DFT results

Calculations on substitutional Zr on the Al site at the Σ3 (111)[1-10] symmetric tilt grain boundary of CsCl-type NiAl (Al-site substitution at the loosest site, GB area per solute 0.57 nm²) with DFT-r2SCAN (remark: not checked against measurements) yield a solute segregation energy, referenced to a substitutional site in bulk NiAl (negative values favour segregation) of -1.05 eV.

Calculations on S on the Al site at the coincidence interface between NiAl(110) and O-terminated α-quartz SiO2(0001) (A = 1.74 nm² per solute, coincidence lattice of 15:8 surface meshes, azimuthal rotation 30°, SiO2 strained by 2.9% and 0.8%) with DFT-PBEsol (remark: not checked against measurements; an idealized interface, with no sites tried inside the SiO2; the partner has distorted; a lower, rearranged form isn't counted; the solute relaxes over 1 Å off that site) yield an E_seg at the most stable segregation site, relative to a substitutional site in bulk NiAl (negative if bound) of -2.07 eV.

With r2SCAN+rVV10, we obtain for Al substituting for Ni at the coincidence interface of NiAl(110) with two sheets of graphene (a single antisite per 1.04 nm², commensurate at 9:20 surface unit cells, relative rotation 30°, graphene under 0.8% and -1.2% strain) (remark: not checked against measurements; an idealized interface, with no sites tried inside the graphene) an E_seg at the most stable segregation site, relative to a substitutional site in bulk NiAl (negative if bound) of -1.27 eV.

Calculations on Cl substituting for Al at the coincidence interface of NiAl(110) with bcc Ta(110) (area per solute 0.70 nm², surface cell ratio 2:3, relative rotation 0°, residual Ta strain 0.1% / 0.1%) with DFT-r2SCAN (remark: not checked against measurements; an idealized interface, with no sites tried inside the Ta) yield an E_seg at the most stable segregation site, relative to a substitutional site in bulk NiAl (negative if bound) of -1.75 eV.